Calculated properties

rh-In2O3 (biaxial ε∥ = +3%, (0001) plane) was studied in PBE0@PBE, where its theoretical smallest direct gap equals 3.128 eV. When unstrained In2O3 (cubic, Ia-3) is measured, the band gap is 2.8 eV.

Within HSE06@PBE, Al1 B1 N1 P1 in #156 is found to have a theoretical smallest direct gap of 2.168 eV.

Within HSE06@PBE, S6 Si1 Zn4 in #9 is found to have a theoretical smallest direct gap of 2.739 eV.

B4 MgO (ε_[11-20] = -0.8%, uniaxial) was studied in GW (G0W0 from PBE), where its theoretical smallest direct gap equals 5.680 eV. Experiment gives unstrained MgO (rocksalt, Fm-3m) a band gap of 7.5 eV (direct).

Al4 S1 Se3 in #156 was studied in HSE06@PBE, where its theoretical smallest direct gap equals 3.060 eV.

Within DFT-HSE06, Mo4 S1 Se1 Te6 in #156 (biaxial ε∥ = -1.6%, (0001) plane) is found to have a theoretical smallest direct gap of 0.783 eV.

GaSc2BN4 in Pm was studied in HSEsol, where its theoretical smallest direct gap equals 3.028 eV.

Si5 Sn1 in #156 (biaxial ε∥ = +1.2%, (0001) plane) was studied in DFT-PBEsol (remark: doubtful: the gap is so narrow that the bands may be crossed or inverted), where its theoretical smallest direct gap equals 0.272 eV.

A two-dimensional structure of Ge1 Se1 (εxx = +6%, other strain components zero, x ∥ shortest lattice vector) was studied in HSE06@PBE, where its theoretical smallest direct gap equals 1.529 eV.

Within DFT-PBEsol, Be1 Cd4 Se2 Te3 in #8 (ε = +2% along [001], all other strain components zero) is found to have a theoretical smallest direct gap of 0.554 eV.

Within DFT-HSE06, a two-dimensional structure of Mo1 S4 W1 is found to have a theoretical smallest direct gap of 2.239 eV.

Within B3PW91, Al1 As1 In1 Sb1 in #6 (ε_[100] = +1.5%, uniaxial) (remark: doubtful: the run may have ended in a false, metastable or unconverged electronic or spin state) is found to have a theoretical smallest direct gap of 0.305 eV.